Computed values

We ran MS-B86bl on intermetallic SrGa6 (space group P4/mmm) and found that its density of states within about 0.4 eV of the Fermi level is 0.302 states/eV per atom.
We ran HSE12 on LaAg3Al2 (space group P6/mmm) and found that its density of states within about 0.4 eV of the Fermi level is 0.420 states/eV per atom.
We ran DFT-PBEsol on Zn substituting for In in InVSe2 (space group P-6m2) (1 in 9) and found that its density of states within about 0.4 eV of the Fermi level is 0.519 states/eV per atom.
When IrRu8 (space group C2/m) is calculated with rSCAN, the density of states within about 0.4 eV of the Fermi level is 1.004 states/eV per atom.